Calculated properties

h-BN (space group P63/mmc), N on B's site next to N on B's site, at the measured lattice, charge -1, spin 1/2, about C1 symmetry, nucleus: B with 3 N at 1.46 to 1.49 Å, 2.5 Å from the atom with the most spin | HSE06 (remark: a lower, rearranged state exists) | ¹¹B quadrupolar coupling constant CQ: 2.97 MHz | asymmetry parameter η: 0.10 | local spin population from Voronoi analysis: 0.014 electrons | PAW-sphere s spin population of the atom: 0.002 electrons | local p-channel spin population (PAW-sphere projection): 0.007 electrons